Simulation summary

- cleavage of the Si–O bond by aqueous HF2⁻ in the Si(OSiH3)(OH)2-OSiH3 cluster model of SiO2, 2 further explicit waters, etchant at 1 mol/L, associative path: DLPNO-CCSD(T)/CBS//B3LYP-D4 plus ωB97M-V/SMD solvation (remark: this method missed its lab check) Gibbs energy barrier at 25 °C (largest rise from the reactants or any minimum reached first) 47.2 kJ/mol, log10 of the Eyring rate per bond in s⁻¹ (25 °C, 1 mol/L of etchant) 4.5
- HF2⁻-induced splitting of the Ge–O bond in a water-solvated germanium silicate cluster (GeF3-OSi(OH)3), 3 further explicit waters, etchant at 1 mol/L, associative path: PBE0-D3(BJ)/SMD//B3LYP-D4 (remark: this method missed its lab check) Gibbs energy barrier at 25 °C (largest rise from the reactants or any minimum reached first) 33.5 kJ/mol, log10 of the Eyring rate per bond in s⁻¹ (25 °C, 1 mol/L of etchant) 6.9
- aqueous-phase scission of the Si-O linkage by H3PO4 with H3O⁺ in the Si(CH3)2(OH)-OSi(OH)3 cluster representing a low-κ organosilicate dielectric, 3 further explicit waters, etchant at 1 mol/L, its parts already together, an alternative to the lowest path found, direct path with no adduct: PBE0-D3(BJ)/SMD//B3LYP-D4 (remark: this method missed its lab check) Gibbs energy barrier at 25 °C (largest rise from the reactants or any minimum reached first) 99.6 kJ/mol
- the aqueous cleavage of the Si-N bond of Si(NH2)(OH)2-N(SiH3)2 (a cluster model of silicon nitride) by HF with HCl, 3 further explicit waters, etchant at 1 mol/L, its parts already together, associative path: PBE0-D3(BJ)/SMD//B3LYP-D4 (remark: this method missed its lab check; probably overstates the barrier, as another protonated group would leave first; ωB97M-V's Si-N barriers are far below those from measured etch rates) Gibbs energy barrier at 25 °C (largest rise from the reactants or any minimum reached first) 26.4 kJ/mol, log10 of the Eyring rate per bond in s⁻¹ (25 °C, 1 mol/L of preassociated etchant) 8.2